First-principles data

compound	case	theory	remark	thermochemical threshold energy at 0 K [eV]
gas-phase dissociative ionization e⁻ + AlH(OMe)2 → AlH(OMe)⁺ + OCH3 + 2 e⁻	-	B2GP-PLYP-D3(BJ)//ωB97X-D3(BJ)	not checked against measurements	11.71
gas-phase dissociative electron attachment e⁻ + AsH2Et → AsH2 + C2H5⁻	-	CCSD(T)//ωB97X-D3(BJ)	not checked against measurements	2.77
the gas-phase dissociative electron attachment e⁻ + TaF4Cl → TaF4 + Cl⁻	-	PBE0-D3(BJ)//ωB97X-D3(BJ)	not checked against measurements	0.73
e + TaH₂Cl₂ → H + TaHCl₂+ + 2e (dissociative ionization, gas phase)	-	PBE0-D3(BJ)//ωB97X-D3(BJ)	not checked against measurements	10.69
gas-phase DEA reaction e⁻ + MoCl → Mo⁻ + Cl	-	r²SCAN-D4//ωB97X-D3(BJ)	not checked against measurements	3.44
gas-phase ion-pair formation e⁻ + SiEt(NMe2) → Si(NMe2)⁺ + C2H5⁻ + e⁻	-	ωB97M-V//ωB97X-D3(BJ)	not checked against measurements	9.41
SiCl₃CHSiCl₃ + H⁺ + 2e⁻ channel in the electron ionization of gas-phase CH₂(SiCl₃)₂	parent molecule: bis(trichlorosilyl)methane	B2GP-PLYP-D3(BJ)//ωB97X-D3(BJ)	not checked against measurements	17.77
gas-phase electron-impact dissociative ionization SrCl + e⁻ → Sr⁺ + Cl + 2e⁻	-	B2GP-PLYP-D3(BJ)//ωB97X-D3(BJ)	not checked against measurements	9.92
gas-phase dissociative ionization e⁻ + AlPhCl → AlPh + Cl⁺ + 2 e⁻	-	CCSD(T)//ωB97X-D3(BJ)	not checked against measurements	16.46
e + SO₂(OH) → O + SO(OH)+ + 2e (dissociative ionization, gas phase)	-	r²SCAN-D4//ωB97X-D3(BJ)	not checked against measurements	12.92
the gas-phase ion-pair formation e⁻ + TiMeCl3 → TiMeCl2⁺ + Cl⁻ + e⁻	-	ωB97M-V//ωB97X-D3(BJ)	not checked against measurements	8.85
SiH(NH₂)₂ + H⁺ + 2e⁻ channel in the electron ionization of gas-phase SiH₂(NH₂)₂	-	CCSD(T)//ωB97X-D3(BJ)	not checked against measurements	17.58
the gas-phase dissociative electron attachment e⁻ + Et2S → CH3CHSCH2CH3⁻ + H	parent molecule: diethyl sulfide	ωB97M-V//ωB97X-D3(BJ)	not checked against measurements	3.44
the gas-phase dissociative electron attachment e⁻ + AsH2(NCO) → AsH(NCO) + H⁻	-	ωB97M-V//ωB97X-D3(BJ)	not checked against measurements	2.14
gas-phase ion-pair formation e⁻ + SnF4(NMe3) → SnF3(NMe3)⁺ + F⁻ + e⁻	-	B2GP-PLYP-D3(BJ)//ωB97X-D3(BJ)	not checked against measurements	8.58
dissociative electron attachment to gas-phase NiI(NH₂) forming NH₂⁻ and NiI	-	PBE0-D3(BJ)//ωB97X-D3(BJ)	not checked against measurements	2.36
Si(SiH₃)₂ + H⁺ + 2e⁻ channel in the electron ionization of gas-phase SiH(SiH₃)₂	-	CCSD(T)//ωB97X-D3(BJ)	not checked against measurements	16.67
gas-phase dissociative electron attachment e⁻ + TeMe(vinyl) → Te(vinyl)⁻ + CH3	-	CCSD(T)//ωB97X-D3(BJ)	not checked against measurements	0.26
the gas-phase ion-pair formation e⁻ + FeCp(CO)2 → Fe(CO)2⁺ + Cp⁻ + e⁻	-	ωB97M-V//ωB97X-D3(BJ)	not checked against measurements	8.33
the gas-phase dissociative electron attachment e⁻ + MeN=CH2 → H2CN⁻ + CH3	parent molecule: N-methylmethanimine	CCSD(T)//ωB97X-D3(BJ)	not checked against measurements	2.55
gas-phase dissociative electron attachment e⁻ + RhMeF → RhF⁻ + CH3	-	ωB97M-V//ωB97X-D3(BJ)	not checked against measurements; a ground state's spin is unsure	1.01
gas-phase ion-pair formation e⁻ + BCl3(NHMe2) → BCl2(NHMe2)⁺ + Cl⁻ + e⁻	-	r²SCAN-D4//ωB97X-D3(BJ)	not checked against measurements	6.59
gas-phase ion-pair formation e⁻ + TaCl2(OEt) → TaCl(OEt)⁺ + Cl⁻ + e⁻	-	B2GP-PLYP-D3(BJ)//ωB97X-D3(BJ)	not checked against measurements; a ground state's spin is unsure	8.27
gas-phase dissociative electron attachment e⁻ + AlCl(NHtBu) → Al(NHtBu) + Cl⁻	-	B2GP-PLYP-D3(BJ)//ωB97X-D3(BJ)	not checked against measurements	-0.16